Simulation summary

compound, system, method, remark, result
initially bare amorphous InGaZnO₄ surface modified by 0.9 added HBr per nm², "recoil ejection of Br from the surface, kick along the outward normal to the Br atom, which has 2 Br-Zn bonds to the surface and is outermost, 1.16 nm² cell at 0 K", r2SCAN+rVV10 on r2SCAN geometries, not checked against measurements; not converged with the k-mesh; a learned potential made the glass, "E_removal (neutral Br to infinite separation, unrelaxed) 4.43 eV"
"Si0.5Ge0.5(100)-(2×1), with one H on each dimer atom, then modified (H replaced by Cl: 1.6 per nm²)", "recoil ejection of SiCl from the surface, kick along the outward normal to the group SiCl as a whole, which has 3 Si-Ge bonds to the surface and whose Si lies 1.94 Å below the highest atom, 1.22 nm² cell at 0 K", r2SCAN, not checked against measurements, frozen-fragment dissociation energy for loss of neutral SiCl 5.85 eV
"OH-saturated Si(111), one OH per top Si", "recoil ejection of Si from the surface, kick along the outward normal to the Si atom, which has 4 Si-Si bonds to the surface and lies 2.92 Å below the highest atom, 1.15 nm² cell at 0 K", r2SCAN+rVV10 on r2SCAN geometries, the same calculation in r2SCAN missed its lab check on differences between elements' cohesive energies, "E_removal (neutral Si to infinite separation, unrelaxed) 9.16 eV"
"bare TiN(111), ending in Ti", "recoil ejection of N from the surface, kick along the outward normal to the N atom, which has 6 N-Ti bonds to the surface and lies 1.14 Å below the highest atom, 0.93 nm² cell at 0 K", RPBE on r2SCAN geometries, not checked against measurements, "E_removal (neutral N to infinite separation, unrelaxed) 8.11 eV"
"initially bare Mo(110), then modified (added Br: 7.2 per nm²)", "recoil ejection of Br from the surface, kick along the outward normal to the Br atom, which has 3 Br-Mo bonds to the surface and is outermost, 0.84 nm² cell at 0 K", r2SCAN+rVV10 on r2SCAN geometries, the same calculation in r2SCAN missed its lab check on differences between elements' cohesive energies, "E_removal (neutral Br to infinite separation, unrelaxed) 4.00 eV"
SiO₂ in the α-cristobalite phase with 4.9 F atoms per nm² on its (101) facet, "recoil ejection of SiF from the surface, kick 50° from the outward normal at a random open azimuth to the group SiF as a whole, which has 3 Si-O bonds to the surface and whose Si lies 1.45 Å below the highest atom, 1.63 nm² cell at 0 K", PBEsol on r2SCAN geometries, not checked against measurements, frozen-fragment dissociation energy for loss of neutral SiF 16.26 eV
(110) surface of GaAs with one OH bonded to each surface Ga and one H bonded to each surface As, "recoil ejection of OH from the surface, kick along the outward normal to the group OH as a whole, which has 1 O-Ga bond to the surface and whose O lies 0.49 Å below the highest atom, 1.35 nm² cell at 0 K", r2SCAN, not checked against measurements, frozen-fragment dissociation energy for loss of neutral OH 4.22 eV
amorphous HfO₂ with 6.7 OH per nm², "recoil ejection of H from the surface, kick along the outward normal to the H atom, which has 1 H-O bond to the surface and is outermost, 1.19 nm² cell at 0 K", r2SCAN, not checked against measurements; a learned potential made the glass, "E_removal (neutral H to infinite separation, unrelaxed) 5.12 eV"
F/Ge(100) at a coverage of 9.4 nm⁻² (substrate initially bare with p(2×2) buckled dimers), "recoil ejection of GeF from the surface, kick along the outward normal to the group GeF as a whole, which has 2 Ge-Ge and 2 Ge-F bonds to the surface and whose Ge lies 1.73 Å below the highest atom, 1.28 nm² cell at 0 K", RPBE on r2SCAN geometries, the same calculation in r2SCAN missed its lab check on differences between elements' cohesive energies; may be of another electronic state than r2SCAN's, frozen-fragment dissociation energy for loss of neutral GeF 3.87 eV
(0001) surface of β-Si₃N₄ bearing 6.0 Cl and 6.0 NH per nm², "recoil ejection of N from the surface, kick along the outward normal to the N atom, which has 3 N-Si bonds to the surface and lies 1.73 Å below the highest atom, 1.50 nm² cell at 0 K", RPBE on r2SCAN geometries, not checked against measurements, "E_removal (neutral N to infinite separation, unrelaxed) 10.20 eV"
"Cu(100), with half a layer of Cl in fourfold hollows (c(2×2))", "recoil ejection of CuCl from the surface, kick along the outward normal to the group CuCl as a whole with ligands that it shared with its neighbours, which has 8 Cu-Cu, 1 Cu-Cl and 3 Cl-Cu bonds to the surface and whose Cu lies 1.66 Å below the highest atom, 1.01 nm² cell at 0 K", r2SCAN+rVV10 on r2SCAN geometries, the same calculation in r2SCAN missed its lab check on differences between elements' cohesive energies, frozen-fragment dissociation energy for loss of neutral CuCl 5.03 eV
"fluorinated anatase TiO2(001), with 4.7 terminal F per nm²", "recoil ejection of Ti from the surface, kick along the outward normal to the Ti atom, which has 5 Ti-O bonds to the surface and lies 1.67 Å below the highest atom, 1.28 nm² cell at 0 K", PBEsol on r2SCAN geometries, not checked against measurements; the free atom's calculated spin isn't the real one's, "E_removal (neutral Ti to infinite separation, unrelaxed) 22.42 eV"
"Ru(0001), with a quarter layer of O in hcp hollows (2×2)", "recoil ejection of O from the surface, kick along the outward normal to the O atom, which has 3 O-Ru bonds to the surface and is outermost, 1.01 nm² cell at 0 K", r2SCAN, this method missed its lab check on differences between elements' cohesive energies, "E_removal (neutral O to infinite separation, unrelaxed) 5.98 eV"
initially adsorbate-free Al(111) slab with O added at an areal density of 21.8 nm⁻², "recoil ejection of O from the surface, kick along the outward normal to the O atom, which has 3 O-Al bonds to the surface and is outermost, 0.83 nm² cell at 0 K", r2SCAN, this method missed its lab check on differences between elements' cohesive energies, "E_removal (neutral O to infinite separation, unrelaxed) 9.56 eV"
bare a-Al₂O₃ surface, "recoil ejection of O from the surface, kick along the outward normal to the O atom, which has 2 O-Al bonds to the surface and is outermost, 1.11 nm² cell at 0 K", RPBE on r2SCAN geometries, not checked against measurements; a learned potential made the glass, "E_removal (neutral O to infinite separation, unrelaxed) 7.95 eV"
"monolayer of MoS2, then modified (S replaced by 2 O: 5.7 per nm²)", "recoil ejection of SO3 from the surface, kick along the outward normal to the group SO3 as a whole with ligands that it shared with its neighbours, which has 1 S-O and 1 O-Mo bonds to the surface and whose S lies 0.71 Å below the highest atom, 1.40 nm² cell at 0 K", HSE06 on r2SCAN geometries, not checked against measurements, frozen-fragment dissociation energy for loss of neutral SO₃ 3.36 eV
bixbyite-structure In₂O₃(111) carrying 3.4 bridging F per square nanometre after fluorination, "recoil ejection of F from the surface, kick 25° from the outward normal at a random open azimuth to the F atom, which has 2 F-In bonds to the surface and is outermost, 1.78 nm² cell at 0 K", r2SCAN+rVV10 on r2SCAN geometries, not checked against measurements, "E_removal (neutral F to infinite separation, unrelaxed) 5.24 eV"
"a-Si₂N₂O (NH₂: 1.7 nm⁻², OH: 3.4 nm⁻², NH: 3.4 nm⁻²)", "recoil ejection of H from the surface, kick along the outward normal to the H atom, which has 1 H-N bond to the surface and is outermost, 1.18 nm² cell at 0 K", PBEsol on r2SCAN geometries, not checked against measurements; a learned potential made the glass, "E_removal (neutral H to infinite separation, unrelaxed) 5.35 eV"
"4H-SiC(0001), with one H on each top Si atom", "recoil ejection of C from the surface, kick 50° from the outward normal at a random open azimuth to the C atom, which has 4 C-Si bonds to the surface and lies 2.10 Å below the highest atom, 0.98 nm² cell at 0 K", PBEsol on r2SCAN geometries, not checked against measurements, "E_removal (neutral C to infinite separation, unrelaxed) 13.35 eV"
"fluorine-modified monoclinic ZrO₂(1̄11) (formerly bare, O substituted by 2 F, 10.5 per nm²)", "recoil ejection of ZrF from the surface, kick along the outward normal to the group ZrF as a whole with ligands that it shared with its neighbours, which has 3 Zr-O, 4 Zr-F and 1 F-Zr bonds to the surface and whose Zr lies 4.33 Å below the highest atom, 1.33 nm² cell at 0 K", r2SCAN, not checked against measurements, frozen-fragment dissociation energy for loss of neutral ZrF 21.41 eV